Simulation summary

formula; space group; case; method; remark; result
Ir; Fm-3m, No. 225; fluorine atoms randomly occupying iridium lattice sites, 2.9 for every 100 atomic sites of the perfect crystal; DFT (PBEsol); "many defects may have changed form on relaxing; not fully relaxed"; density of states at the Fermi level 0.90 states/(eV atom)
GaAs(110) with one OH adsorbed at each top-layer Ga site and one H at each top-layer As site; -; "surface O atom (bonded to Ga, and to In of the adsorbate; level with the adsorbate-free surface's top heavy atom) beside the adsorbed product of the step O-H* + InMe3 → O-InMe2* + CH4, coverage 0.74 × 10¹⁴ cm⁻²"; r2SCAN on r2SCAN+rVV10 geometries; "the surface is metastable, as it has a lower form; the product may have lower forms"; "Bader charge of O (ground state) -1.24 e; Bader charge of O (with the core hole, counting its charge) -0.77 e"